Computed values

Within MACE-MPA-0 (machine-learned potential), Cu3Ti-type Cu$_3$Sn (sheared by +4.5% between the [010] and [100] axes) is found to have an energy relative to the unstrained cell of 3.662 meV/atom and a shear stress of 1.786 GPa. Within vdW-DF-C09, magnesium molybdenum nitride (MgMoN$_2$) [P6$_3$/mmc, hexagonal] (+1% [0001] uniaxial strain) is found to have an energy relative to the unstrained cell of 1.495 meV/atom and a uniaxial stress, positive in tension of 4.931 GPa. Within PET-OMAD-S (machine-learned potential), Al4 As4 In1 Sb1 [R3m, rhombohedral] (under biaxial strain of -1% in the (11$\bar{2}$0) plane) is found to have an energy relative to the unstrained cell of 1.949 meV/atom and a mean in-plane stress, positive in tension of -1.227 GPa. Within SevenNet-l3i5+D3(BJ) (machine-learned potential), As2 S1 Se2 [R$\bar{3}$m, rhombohedral] (under biaxial strain of -0.75% in the (0001) plane) is found to have an energy relative to the unstrained cell of 0.643 meV/atom and a mean in-plane stress, positive in tension of -0.677 GPa. SiSn [P63mc] (+2% biaxial strain in the (0001) plane, other dimensions held) was studied in PET-OMAD-S (machine-learned potential), where its energy relative to the unstrained cell equals 8.871 meV/atom and its mean in-plane stress, positive in tension equals 2.552 GPa. rutile-type ZrO$_2$ (+3% equibiaxial strain in (001), other strain components zero) was studied in r2SCAN meta-GGA, where its energy relative to the unstrained cell equals 28.65 meV/atom and its mean in-plane stress, positive in tension equals 11.38 GPa. LiAgGa2S4 [I-42m] (+2.4% biaxial strain in the (001) plane) was studied in WC, where its energy relative to the unstrained cell equals 5.607 meV/atom and its mean in-plane stress, positive in tension equals 1.819 GPa. Within GFN1-xTB (tight binding), Al2 As3 Ga2 P1 [Fmm2, orthorhombic] (under biaxial strain of +1.5% in the (001) plane) is found to have an energy relative to the unstrained cell of 2.702 meV/atom and a mean in-plane stress, positive in tension of 1.245 GPa. Within vdW-DF3-opt1, Be2SnSiP4 [I-4] (+3% biaxial strain in the (001) plane, other dimensions held) is found to have an energy relative to the unstrained cell of 18.86 meV/atom and a mean in-plane stress, positive in tension of 5.296 GPa. cadmium mercury zinc sulfide (Cd$_2$Hg$_2$ZnS$_5$) [I$\bar{4}$m2, tetragonal] (under biaxial strain of -1.5% in the (001) plane) was studied in vdW-DF-cx, where its energy relative to the unstrained cell equals 1.361 meV/atom and its mean in-plane stress, positive in tension equals -0.622 GPa. half-Heusler ZrIrSb (under biaxial strain of -2.4% in the (001) plane) was studied in r2SCAN meta-GGA, where its energy relative to the unstrained cell equals 21.83 meV/atom and its mean in-plane stress, positive in tension equals -7.015 GPa. α-cristobalite SiO$_2$ [P4$_1$2$_1$2, tetragonal] (under biaxial strain of +2% in the (100) plane) was studied in non-SCC DFTB (tight binding), where its energy relative to the unstrained cell equals 1.609 meV/atom and its mean in-plane stress, positive in tension equals 0.957 GPa. Within PET-MAD-S 1.6 (machine-learned potential), potassium telluride (KTe) [Pbam, orthorhombic] (under biaxial strain of -2.4% in the (001) plane) is found to have an energy relative to the unstrained cell of 4.722 meV/atom and a mean in-plane stress, positive in tension of -0.918 GPa. Within PET-OMat-S (machine-learned potential), hexagonal Pd$_2$Ge [P$\bar{6}$2m, hexagonal] (under biaxial strain of -1% in the (0001) plane) is found to have an energy relative to the unstrained cell of 0.453 meV/atom and a mean in-plane stress, positive in tension of -0.464 GPa. hexagonal Y$_2$O$_3$ [P$\bar{3}$m1, trigonal] (sheared by +3.6% between the [0001] and [11$\bar{2}$0] axes) was studied in r²SCAN+D3(BJ), where its energy relative to the unstrained cell equals 4.988 meV/atom and its shear stress equals 3.308 GPa. Within r2SCAN meta-GGA, LaYMo2N6 [Pm] (-1.2% uniaxial strain along [001]) is found to have an energy relative to the unstrained cell of 0.784 meV/atom and a uniaxial stress, positive in tension of -1.293 GPa. Cu3 Sc3 Se8 Si1 [P$\bar{4}$, tetragonal] (under biaxial strain of -3.6% in the (001) plane) was studied in PET-OMAD-S (machine-learned potential), where its energy relative to the unstrained cell equals 4.263 meV/atom and its mean in-plane stress, positive in tension equals -0.770 GPa. Within PBEsol+D3, aluminum telluride (AlTe) [R$\bar{3}$m, rhombohedral] (under biaxial strain of -1.5% in the (0001) plane) is found to have an energy relative to the unstrained cell of 3.834 meV/atom and a mean in-plane stress, positive in tension of -1.300 GPa. rutile VO$_2$ [P4$_2$/mnm, tetragonal] (+1.5% equibiaxial strain in (110), other strain components zero) was studied in SevenNet-0 (machine-learned potential), where its energy relative to the unstrained cell equals 7.579 meV/atom and its mean in-plane stress, positive in tension equals 6.348 GPa. monoclinic Ga$_2$O$_3$ (+2% equibiaxial strain in (001), other strain components zero) was studied in SevenNet-l3i5 (machine-learned potential), where its energy relative to the unstrained cell equals 9.807 meV/atom and its mean in-plane stress, positive in tension equals 6.899 GPa. gadolinium vanadium oxide (GdVO$_4$) [P4/nbm, tetragonal] (-3% strain along [110], no Poisson relaxation) was studied in MACE-MPA-0+D3(BJ) (machine-learned potential), where its energy relative to the unstrained cell equals 7.049 meV/atom and its uniaxial stress, positive in tension equals -6.281 GPa. intermetallic VRhZn [P4/nmm, tetragonal] (under biaxial strain of -3% in the (001) plane) was studied in optB88-vdW, where its energy relative to the unstrained cell equals 17.57 meV/atom and its mean in-plane stress, positive in tension equals -6.898 GPa. Within r²SCAN+D3(BJ), pyrite-type SiN$_2$ (+0.5% [110] uniaxial strain) is found to have an energy relative to the unstrained cell of 0.478 meV/atom and a uniaxial stress, positive in tension of 4.219 GPa. Within vdW-DF2, magnesium zinc oxide (MgZn$_3$O$_4$) [P$\bar{4}$m2, tetragonal] (under biaxial strain of +1% in the (001) plane) is found to have an energy relative to the unstrained cell of 0.802 meV/atom and a mean in-plane stress, positive in tension of 1.057 GPa.